Q: What does PBE0-D3(BJ)/SMD//B3LYP-D4 give for the attack of aqueous F⁻, accompanied by NH4⁺, that breaks the Si–Si bond of the Si cluster model Si(SiH3)(OH)2-SiH3 (3 further explicit waters, etchant at 1 mol/L, its parts already together, associative path) (remark: this method missed its lab check)?
A: The Gibbs free energy of the reactant complex relative to the separated reactants at 25 °C is 6.3 kJ/mol, the Gibbs energy of activation Δ‡G for TS1 measured from the isolated reactants (formation of the Si-F bond, 25 °C) is 42.1 kJ/mol, the Gibbs free energy of the first intermediate (adduct) relative to the separated reactants at 25 °C is 31.0 kJ/mol, the Gibbs free energy ΔG at 25 °C of the second transition state, in which the Si–Si bond breaks, referenced to infinitely separated reactants is 46.9 kJ/mol, the relative free energy of the bond-cleaved second intermediate bearing a new group on its center (25 °C, sum of isolated reactants set to zero) is 29.8 kJ/mol and the Gibbs free energy of TS3 (H transfer) relative to the separated reactants at 25 °C is 31.9 kJ/mol.

Task: estimate the ωB97M-V/SMD//B3LYP-D4 result for the reaction of the silicon oxynitride model cluster Si(NH2)(OH)2-OSiH3 with H3PO4 in water to break the Si–O bond (3 further explicit waters, etchant at 1 mol/L, associative path) (remark: this method missed its lab check).
Answer: Gibbs free energy of the reactant complex relative to the separated reactants at 25 °C -0.3 kJ/mol, Gibbs free energy of the first intermediate (adduct) relative to the separated reactants at 25 °C -35.9 kJ/mol, Gibbs free energy change from the separated reactants to the second intermediate, an adduct, at 25 °C 23.7 kJ/mol, ΔG(TS3, Si–O cleavage) vs. separated reactants at 25 °C 31.6 kJ/mol and Gibbs free energy change from the separated reactants to the product complex at 25 °C 17.7 kJ/mol

Q: What does LC-ωPBE-D3(BJ)/SMD//B3LYP-D4 give for HF-induced splitting of Si(NH2)3-N(CH3)2 (SiCN model cluster) at its Si–N bond with H3O⁺ as co-reactant under aqueous conditions (3 further explicit waters, etchant at 1 mol/L, its parts already together, associative path) (remark: this method missed its lab check)?
A: The Gibbs free energy of the reactant complex relative to the separated reactants at 25 °C is -63.2 kJ/mol, the Gibbs energy of activation Δ‡G for TS1 measured from the isolated reactants (formation of the Si-F bond, 25 °C) is -51.8 kJ/mol, the ΔG(INT) vs. separated reactants (adduct, 25 °C) is -135.2 kJ/mol, the ΔG_TS2 relative to the free reactants (Si-N breaking, T = 25 °C) is -86.8 kJ/mol and the Gibbs free energy change from the separated reactants to the product complex at 25 °C is -219.8 kJ/mol.

Task: estimate the LC-ωPBE-D3(BJ)/SMD//B3LYP-D4 result for the Si(NHSiH3)2F-NHSiH3 + HCl reaction in water (Si–N bond breaking, silicon nitride cluster model) (3 further explicit waters, etchant at 1 mol/L, its parts already together, associative path) (remark: this method missed its lab check).
Answer: Gibbs free energy of the reactant complex relative to the separated reactants at 25 °C 26.1 kJ/mol, Gibbs energy of activation Δ‡G for TS1 measured from the isolated reactants (formation of the Si-Cl bond, 25 °C) 36.5 kJ/mol, ΔG(INT) vs. separated reactants (adduct, 25 °C) 24.4 kJ/mol, ΔG_TS2 relative to the free reactants (Si-N breaking, T = 25 °C) 53.6 kJ/mol and Gibbs free energy change from the separated reactants to the product complex at 25 °C 7.6 kJ/mol